We ran PET-OMat-S (machine-learned potential) on Fe2RuNi2 (space group I4mm) and found that its mean atomic volume is 12 Å³/atom.

When KMgBi (space group P4/nmm) is calculated with PBE+D3, the mean atomic volume is 34 Å³/atom.

When CdPb3O4 (space group P4mm) is calculated with PBE+D3(BJ), the calculated minimum vertical band gap is 1.617 eV.

When TiSiC2 (space group R3m) is calculated with GGA-PBE, the direction-averaged hole mass m_h (harmonic mean) is 1.408 mₑ.

When HfTi2SiO8 (space group Pmmm) (at a pressure of 7.5 GPa) is calculated with GGA-PBE, the direction-averaged hole mass m_h (harmonic mean) is 2.188 mₑ.

When Sr2CuCl4I2 (space group I4/mmm) (at 4.5 GPa) is calculated with r²SCAN (remark: doubtful), the mean atomic volume is 28 Å³/atom.

When LaLuAl2O6 (space group P4/mmm) (at a pressure of 5 GPa) is calculated with r²SCAN, the lattice parameter a is 3.696 Å, the lattice parameter c is 7.386 Å, the crystal density is 7.634 g/cm³, the average nearest-neighbor distance is 1.987 Å, the min. Lu–1NN distance is 2.566 Å and the longest center-to-vertex distance in the Lu coordination polyhedron is 2.613 Å.

When CdZnS2 (space group P3m1) (+1% biaxial strain in the (0001) plane, other dimensions held) is calculated with mBJ, the calculated bandgap is 2.9 eV.